Simulation summary

ωB97M-V/SMD//B3LYP-D4 with no outer waters run on [Fe(CH5N)(H2O)5]³⁺ in aqueous solution, octahedral, sextet, ligand bound by 1 amine N; ligand, in any protonation state: methylamine finished: ε_HOMO = -11.437 eV, LUMO level (possibly a diffuse orbital) = -2.494 eV, implicit solvation energy = -1895.2 kJ/mol, dipole moment (origin at the center of mass) = 1.83 D
ωB97M-V/SMD//B3LYP-D4 with no outer waters run on aqueous [Mn(OH)4(H2O)2]⁻, octahedral, quintet (remark: a structure keeps a stray imaginary mode) finished: ε_HOMO = -9.580 eV, LUMO level (possibly a diffuse orbital) = 0.712 eV, implicit solvation energy = -362.9 kJ/mol, dipole moment (origin at the center of mass) = 0.19 D
ωB97M-V/SMD//B3LYP-D4 with no outer waters run on [Fe(CH3N5)2(OH)2(H2O)2]+ in aqueous media, distorted octahedral, sextet, ligand bound by 2 ring N, protonated at ring N ×2; ligand, in any protonation state: 5-aminotetrazolate finished: ε_HOMO = -9.485 eV, LUMO level (possibly a diffuse orbital) = -0.742 eV, implicit solvation energy = -323.5 kJ/mol, dipole moment (origin at the center of mass) = 15.97 D
ωB97M-V/SMD//B3LYP-D4 with no outer waters run on [Pb(NO3)(OH)(H2O)2] in aqueous solution, roughly square pyramidal, singlet, ligand bound by 2 O; ligand, in any protonation state: nitrate finished: ε_HOMO = -9.900 eV, LUMO level (possibly a diffuse orbital) = 0.679 eV, implicit solvation energy = -202.2 kJ/mol, magnitude of the dipole moment = 18.55 D
ωB97M-V/SMD//B3LYP-D4 with no outer waters run on [TiO(C4H2O4)(H2O)3] in aqueous solution, distorted octahedral, singlet, ligand bound by 2 carboxyl O; ligand, in any protonation state: maleate finished: ε_HOMO = -10.149 eV, LUMO level (possibly a diffuse orbital) = 0.268 eV, implicit solvation energy = -240.7 kJ/mol, magnitude of the dipole moment = 18.20 D
ωB97M-V/SMD//B3LYP-D4 with no outer waters run on [Ga(NH3)2(H2O)4]³⁺ in aqueous solution, octahedral structure, 2S + 1 = 1 finished: ε_HOMO = -12.607 eV, LUMO level (possibly a diffuse orbital) = 0.121 eV, implicit solvation energy = -1925.1 kJ/mol, dipole moment (origin at the center of mass) = 3.95 D
ωB97M-V/SMD//B3LYP-D4 with no outer waters run on [Cu(C2H3O2)2]- in aqueous media, linear, singlet, ligand bound by 2 carboxyl O; ligand, in any protonation state: acetate finished: ε_HOMO = -8.734 eV, LUMO level (possibly a diffuse orbital) = 0.915 eV, implicit solvation energy = -236.5 kJ/mol, dipole moment (origin at the center of mass) = 3.12 D
ωB97M-V/SMD//B3LYP-D4 with no outer waters run on [Cu(SO4)(OH)]2- (solvent: water), linear, singlet, ligand bound by 1 sulfuryl O; ligand, in any protonation state: sulfate finished: ε_HOMO = -8.523 eV, LUMO level (possibly a diffuse orbital) = 0.877 eV, implicit solvation energy = -861.2 kJ/mol, dipole moment (origin at the center of mass) = 6.10 D